## B2 CoAl (Pm-3m), W substituting for Al, 1 in 16
r2SCAN+rVV10 results
density of states within about 0.4 eV of the Fermi energy: 0.416 states/eV per atom
spin polarization near EF: 52.16 %
net magnetic moment of the simulation cell (spin only): 5.446 Bohr magnetons
highest spin magnetic moment among all atomic sites: 0.536 Bohr magnetons

## MgMoN2 (P63/mmc), Na substituting for Mg, 1 in 8
r2SCAN+rVV10 results
remark: doubtful: it includes the strain energy of another functional's geometry
energy of substitution: 2.1 eV

## gallium niobate (Pnc2)
HSE06 results
ΔHf: -2.4 eV/atom

## CoAl5 intermetallic (I4/mcm), neutral interstitial cobalt (Co_i), Al-rich case, periodic cell with 24 atoms
r2SCAN+rVV10 results
E_f: 0.9 eV

## cadmium zinc selenide CdZnSe2 (Pmn21), neutral vacant cadmium site (Va_Cd), 32 atoms/cell
r2SCAN results
average displacement of first-nearest-neighbor atoms away from the defect site: -0.210 angstrom
maximum change in position of a host atom: 0.298 angstrom

## scandium indium selenide Sc3In2Se6, (010)-oriented film, ~12 Å thick, indexed on the ordered crystal's axes, outermost In replaced by Bi
HISS+SOC results
work function Φ: 4.7 eV

## titanium tantalum niobium carbide TiTa2NbC4 (I-4m2), (1 0 0) facet, slab thickness = 6.6 Å
HSE06 results
calculated band gap: 0.0 eV

## MgCdZn2TeSe3 (Pm)
PET-OMat-S+D3(BJ) (machine-learned potential) results
shear modulus (VRH average): 18.13 GPa
aggregate Young's modulus Y (VRH): 48.51 GPa
highest Γ-point phonon frequency of the simulation cell: 321.7 1/cm
mixing enthalpy with respect to R3m MgCdZn2Te4 and R3m MgCdZn2Se4: 33.17 meV atom⁻¹
VRH Poisson's ratio: 0.338
polycrystalline P-wave velocity: 3.860 km s⁻¹